Calculated properties

crystal, case, method, remark, result
hydroxylated monoclinic ZrO2(-111) surface (4.5 bridging OH/nm²), "surface Zr atom (bonded to 6 O, and to F of the adsorbate; 1.5 Å below the adsorbate-free surface's top heavy atom) beside reacted XeF2 (split into Xe (with no bond to the surface) and 2 × F (on Zr)), coverage 0.75 per nm²", r2SCAN on r2SCAN+rVV10 geometries, other products may be lower, "ground-state Bader charge of Zr 2.69 e; net Bader charge of the core-ionized zirconium atom, core-hole charge included 2.76 e"
"Si3N4 (amorphous, 4.3 NH2 + 4.3 NH per nm²)", "Zr atom (bonded to 4 Cl, and to 2 N of the surface) of intact adsorbed ZrCl4, coverage 0.86 per nm²", r2SCAN on r2SCAN+rVV10 geometries, "one small patch, and a learned potential made the glass; the surface is metastable, as it has a lower form; less sure, as electrons probably drifted into a level that the hole pulls down", "net Bader charge of the core-ionized zirconium atom, core-hole charge included 2.31 e; Bader electrons gained by the adsorbate upon core-hole creation (overestimates the charge transfer) 0.40"